Calculations on a (11-20)-oriented SnSi5 surface in P3m1 (H-capped slab of thickness 4.0 Å) with r²SCAN yield an ionization potential of 5.2 eV.